Computed values

LiBr·H2O in Cmcm by r2SCAN+rVV10 => calculated direct gap Eg^dir 5.18 eV
Ca2 Fe2 Na1 O5 in P1 by r2SCAN+U => total magnetic moment per atom 0.00 μB/atom
Br4 H8 N2 in P2221 by r2SCAN+rVV10 => crystallographic density Dx 2.84 g/cc, signed distance to the hull of all other phases (positive above) 19 meV/atom, cohesive energy (E_coh) 2.94 eV/atom
Na3AlF6 in P21/c by PBE => bulk modulus K 48 GPa